With r2SCAN, we obtain for CsCrO3Cl (P21/c, #14) a crystallographic density D$_{x}$ of 3.26 g/cm^3, an energy relative to competing phases of 6 meV atom⁻¹ and a cohesive energy (E$_{coh}$) of 4.22 eV atom⁻¹.
Calculations on rhombohedral Sb$_{14}$Te$_{13}$Se$_{8}$(0001) surface (#148) with r²SCAN+rVV10 yield an ionization energy of 5.01 eV.
Calculations on beta-CrAsO$_{4}$ with HSE06 yield a calculated VBM–CBM gap of 4.30 eV.
Calculations on cubic RhSr$_{2}$ (#225) with r2SCAN yield a cell volume per atom of 32.2 Å3/atom.
Calculations on cubic Ir$_{6}$Y$_{2}$B (#225) with r2SCAN yield a bulk modulus K of 239 GPa.
With the study of a defect in HSE06 (on r²SCAN+rVV10's structures), we obtain for O$_{\mathrm{N}}$ in hexagonal C$_{6}$N$_{16}$ (#176) a HSE06 depth of the defect's deepest level from the nearer band edge of 1.29 eV and an impurity donor depth below the bottom of the conduction band with the HSE06 hybrid functional of 1.29 eV.
Calculations on tetragonal Pt$_{8}$Zr (#139) with r2SCAN yield a bulk modulus K of 255 GPa.
Calculations on double perovskite TaAlCa$_{2}$O$_{6}$ with r2SCAN yield a net magnetization of 0.00 μB per atom.
With r2SCAN, we obtain for monoclinic Pt$_{4}$SrP$_{6}$ (#15) a bulk modulus K of 154 GPa.
With r2SCAN, we obtain for orthorhombic Ga$_{2}$NiLu(021) surface (#63) (non-spin-polarized) an electron work function of 3.76 eV.
Calculations on tetragonal Eu$_{4}$H$_{9}$ (#139) with r2SCAN yield a crystallographic density D$_{x}$ of 6.02 g/cm^3, an energy relative to competing phases of -4 meV atom⁻¹, a cohesive energy (E$_{coh}$) of 2.95 eV atom⁻¹ and a DOS at E$_{F}$ of 0.81 per eV per atom.
With r2SCAN, we obtain for CaPdBi (Pnma) a cell volume per atom of 24.2 Å3/atom.